DFT results

- MnFeAs (F-43m): PBEsol+DMFT largest screened d-shell local moment in the paramagnetic phase 2.432 Bohr magnetons, maximum instantaneous local moment of a d shell 2.929 Bohr magnetons
- (11-20)-oriented LiCrSe2 surface (P-3m1), 10.9 Å slab: PBEsol+DMFT largest screened d-shell local moment in the paramagnetic phase 3.313 Bohr magnetons, maximum instantaneous local moment of a d shell 3.522 Bohr magnetons
- MgTiCu4 (P4/mmm): PBEsol+DMFT largest screened d-shell local moment in the paramagnetic phase 0.405 Bohr magnetons, maximum instantaneous local moment of a d shell 1.695 Bohr magnetons
- TaCoCuAl (F-43m): PBEsol+DMFT largest screened d-shell local moment in the paramagnetic phase 0.148 Bohr magnetons, maximum instantaneous local moment of a d shell 1.426 Bohr magnetons